Computed values

Q: What does r2SCAN give for melt-quenched amorphous Si0.7Ca0.24B0.06O1.346N0.256 (remark: a learned potential made the glass)?
A: The DC dielectric constant is 6.59.

Q: What does r²SCAN with HSE06's shift give for non-crystalline Sn11Ge24Te27Se38 (at.%) (remark: a learned potential made the glass; this method failed a lab check: Tauc gap, between like materials)?
A: The calculated E_g (Tauc) is 0.677 eV.

Q: What does r2SCAN give for non-crystalline SiO2–SrO–B2O3 (55.7 mol% SiO2, 30.7 mol% SrO, 13.6 mol% B2O3) (remark: a learned potential made the glass)?
A: The DC dielectric constant is 6.87.

Task: estimate the r²SCAN+rVV10 result for amorphous Bi58Ta19Hf18Ti5 oxide (remark: a learned potential made the glass).
Answer: dens. 8.589 g/cm³, elastic modulus 73.7 GPa, mean coordination of the cations 5.63, bond length (mean) 2.189 Å and per-atom formation energy -2.32 eV atom⁻¹